r2SCAN+SOC run on ZnAgSr2 (P4/mmm, No. 123) finished: enthalpy of formation = -0.19 eV/atom
MS0 run on Rb2TeSe2 (Cmc2_1, No. 36) (remark: doubtful: it includes the strain energy of another functional's geometry) finished: enthalpy of formation = -0.94 eV/atom
r2SCAN+SOC run on Ta5Mo4Pt (P4/mmm) (remark: doubtful: it includes the strain energy of another functional's geometry) finished: enthalpy of formation = -0.29 eV/atom
PET-MAD-S 1.6 (machine-learned potential) run on Hg2NaKBr6 (R-3, No. 148) finished: enthalpy of formation = -1.20 eV/atom